amorphous InGaO_x (In/Ga = 1/2), Ga atom (bonded to 4 O; 3.70 Å from the defect) at an O vacancy with one H 4.3 Å away (charge +1; as H on metal; the missing O was bonded to 1 In and 2 Ga; the metals nearest to the vacant site are Ga at 1.9 Å, In at 2.0 Å, Ga at 2.3 Å, In at 2.9 Å and Ga at 3.5 Å); LAK on r²SCAN geometries (remark: such values missed their lab check; a learned potential made the glass); ⁷¹Ga C_Q: -14.4 MHz